DFT-r2SCAN run on Pd₃Ni₂(110) surface (C2/c, No. 15) finished: work function = 4.8 eV
DFT-r2SCAN run on Al₃Au₂RuCo (Cmcm, No. 63), nonmagnetic calculation finished: volume = 14 Å³ per atom
r2SCAN+rVV10 run on GaInCuAgSe₄ (I4̄, No. 82) finished: volume = 24 Å³ per atom
DFT-r2SCAN run on Pt5Cd2AlSi7 (Cmm2) finished: density = 9.41 g/cm³, energy above competing phases = 42 meV/atom, cohesive energy = 4.95 eV/atom, states at Fermi level = 0.25 per eV per atom
DFT-r2SCAN run on Al₃FeNbSc (R3̄m, No. 166) finished: largest atomic moment = 2.63 μB, magnetisation = 0.26 T, size of the spin polarisation at Fermi level = 27 %, lead of parallel spins over the best other order = 71.4 meV per magnetic atom
DFT-r2SCAN run on Nb₉NaC₆Se₆ (P3̄1m, No. 162) finished: density = 6.41 g/cm³, energy above competing phases = 45 meV/atom, cohesive energy = 6.27 eV/atom, states at Fermi level = 0.37 per eV per atom
r2SCAN+U run on Ni(HCO₂)₂·2H₂O (P2₁/c, No. 14) finished: formation energy = -1.1 eV per atom
r2SCAN+rVV10 run on AlAg₁₁GdAs₃Se₁₆(201̄) surface (Pm, No. 6) (remark: perhaps lowered by a distortion) finished: surface energy = 0.4 J/m²